Simulation summary

We ran GFN1-xTB (tight binding) on hexagonal tungsten niobium selenide WNb3Se8 in P-6m2, #187 (remark: without LO-TO splitting) and found that its highest Γ-point phonon frequency is 296 1/cm. When orthorhombic Y5TiZn6 intermetallic in Immm, #71 is calculated with PET-MAD-S 1.6 (machine-learned potential) (remark: without LO-TO splitting), the highest Γ-point phonon frequency is 186 1/cm. When tetragonal barium yttrium manganese oxide BaYMn2O6 in P4/mmm, #123 is calculated with MACE-MPA-0 (machine-learned potential) (remark: without LO-TO splitting), the highest Γ-point phonon frequency is 472 1/cm. We ran GGA-PBEsol on orthorhombic lutetium niobium oxide Lu3NbO7 in Cmcm, #63 (lattice fixed to that of La3NbO7) (remark: without LO-TO splitting) and found that its highest Γ-point phonon frequency is 844 1/cm.